Calculated properties

| Crystal | Symmetry | Case | Functional | Result |
|---|---|---|---|---|
| Mn2CuAl | P4/mmm | (110) surface | DFT-r2SCAN | work function 4.16 eV |
| orthorhombic Ge2S3F2 | C2221, No. 20 | - | r²SCAN+rVV10 | formation energy -1.16 eV/atom |
| rhombohedral Zr3NbSe8 (zirconium niobium selenide) | R-3m, No. 166 | - | r²SCAN+rVV10 | largest atomic moment 0.44 μB; magnetisation 0.00 T; size of the spin polarisation at Fermi level 0.00 %; lead of parallel spins over the best other order -6 meV per magnetic atom |
| rhombohedral Y3ZrO6 (yttrium zirconium oxide) | R-3, No. 148 | - | DFT-r2SCAN | volume 14.5 Å³/atom |
| MgOs2O6 | C2/m | - | DFT-r2SCAN | calculated band gap 0.55 eV |
| wurtzite beryllium telluride | - | (11-20) surface | DFT-r2SCAN | surface energy 0.40 J/m2 |
| monoclinic CoFe4B12N12Se3S2 | C2/m, No. 12 | - | DFT-r2SCAN | density 3.27 g/cm³; energy above competing phases 32 meV/atom; cohesive energy 6.04 eV/atom |
| Mg3Ni2Fe3GaO11 | R3m | - | r²SCAN+U | volume 10.7 Å³/atom |
| triclinic (ClO2F)2·HF | P1, No. 1 | - | r²SCAN+rVV10 | density 2.24 g/cm³; energy above competing phases 24 meV/atom; cohesive energy 2.47 eV/atom |
| MgPdC | P-3 | - | DFT-r2SCAN | volume 13.6 Å³/atom |
| tetragonal CaAgF4 (calcium silver fluoride) | I4/mcm, No. 140 | - | DFT-HSE06 | calculated least direct gap 3.23 eV; density 4.45 g/cm³; energy above competing phases -15 meV/atom |
| monoclinic TiWO5 (titanium tungsten oxide) | P21/c, No. 14 | - | DFT-r2SCAN | magnetic moment 0.00 μB/atom |
| monoclinic Tl2ScTiTe4 (thallium scandium titanium telluride) | P2/m, No. 10 | - | DFT-r2SCAN | volume 31.2 Å³/atom |
| cubic MnF2 (manganese difluoride) | Pa-3, No. 205 | - | r²SCAN+U+rVV10 | magnetic moment 0.00 μB/atom |
| monoclinic AlHfVO6 (aluminum hafnium vanadium oxide) | Pc, No. 7 | - | DFT-r2SCAN | volume 9.9 Å³/atom |
| Cu2As2O7 | Fdd2 | - | r²SCAN+U+rVV10 | largest atomic moment 0.74 μB; magnetisation 0.00 T; lead of parallel spins over the best other order -5 meV per magnetic atom |